| Formula | Space group | System | Method | Remark | Apparent carrier density 1/(e·abs(⟨RH⟩)) at 295 K [×10²² cm⁻³] | Ratio of Hall mobility to mean free path (in nm) at 295 K [cm2/V·s] |
|---|---|---|---|---|---|---|
| Nb4NiSi | P4/mcc, tetragonal | relaxed using the r2SCAN functional | r2SCAN + spin-orbit coupling + Boltzmann transport with a constant mean free path | the same calculation in r2SCAN missed its lab check; so anisotropic that a polycrystal's value can lie far from the mean | 1.77 | 2.09 |
| NbS | P-6m2, hexagonal | relaxed using the r2SCAN functional | r2SCAN + spin-orbit coupling + Boltzmann transport with a constant mean free path | the same calculation in r2SCAN missed its lab check | 6.58 | 1.15 |
| Heusler ScNi2Ga | - | relaxed using the r2SCAN functional | r2SCAN + Boltzmann transport with a constant mean free path | this method missed its lab check | 5.61 | 1.28 |
| LaCoSi3 | I4mm, tetragonal | relaxed using the r2SCAN functional | r2SCAN + spin-orbit coupling + Boltzmann transport with a constant mean free path | the same calculation in r2SCAN missed its lab check | 8.26 | 0.422 |
| La7Rh3 | P63mc | r2SCAN structure | LAK + Boltzmann transport with a constant mean free path | the same calculation in r2SCAN missed its lab check | 5.60 | 0.390 |
| RhGa3 | P42/mnm | r2SCAN structure | r2SCAN + Boltzmann transport with a constant mean free path | this method missed its lab check; the bands' parts of the mean Hall coefficient nearly cancel, so unequal scattering could change even its sign | 1.85 | 0.563 |
| LuCd3 | Cmcm, orthorhombic | r²SCAN meta-GGA geometry, axes labelled b, a, c from longest to shortest | HSE06 + Boltzmann transport with a constant mean free path | the same calculation in r2SCAN missed its lab check; the mean Hall coefficient's sign depends on the scattering that is assumed | 46.4 | 0.0860 |
| Mg3Pd | P6_3cm, hexagonal | relaxed using the r2SCAN functional | r2SCAN + Boltzmann transport with a constant mean free path | this method missed its lab check; the bands' parts of the mean Hall coefficient nearly cancel, so unequal scattering could change even its sign | 21.7 | 0.225 |